Computed values

amorphous Si3N4 with 4.3 NH2 and 4.3 NH per nm², reaction Mo(CO)6 → MoC6O6(NH2)* (in which the surface's Si-N bond parts, with what it took from the surface in brackets) at a full inhibitor layer of benzotriazole (bound by benzotriazole + NH2* → C6H4N3* + NH3; 3.4 per nm²), less one molecule per cell,, 1.16 nm² cell, gas at 10 Pa by transition-state theory on r2SCAN+rVV10 (remark: not checked against measurements; from a constrained structure, not a true saddle; its edge-sharing tetrahedra may be unusually reactive; one patch of a glass that a learned potential made; the slab has a lower form; with estimated vibrations) => log10 of the prefactor of the reaction from the adsorbed state in s⁻¹ (250 °C) 12.2, log10 of the rate constant of the reaction from the adsorbed state in s⁻¹ (250 °C) -22.9
slab model of the monoclinic ZrO2 (100) surface (P21/c, free-standing, 12 cation layers), unpassivated by r2SCAN+rVV10 (remark: not checked against measurements) => effective coordination number in cation layer 1 (counted from the surface, mean of both faces) 5.2, effective coordination number in cation layer 2 (counted from the surface, mean of both faces) 6.7, effective coordination number in cation layer 3 (counted from the surface, mean of both faces) 6.7, effective coordination number in cation layer 4 (counted from the surface, mean of both faces) 6.7, effective coordination number in cation layer 5 (counted from the surface, mean of both faces) 6.7, effective coordination number in cation layer 6 (counted from the surface, mean of both faces) 6.7